Calculated properties

We ran r2SCAN+rVV10 on the reaction Se-Se + HCl → Se-Cl + H-Se of one molecule with one Se-Se bond in amorphous phase of GeSe2 (at one 2.35 Å bond picked as typical, with the attacked Se bonded to 1 Se and 1 Ge, and the leaving Se to 1 Se and 1 Ge at an angle of 96° to the bond, before the molecule comes) (remark: a learned potential made the glass) and found that its Bader charge of the attacked Se is -0.24 e and its Bader charge of the leaving Se is -0.18 e.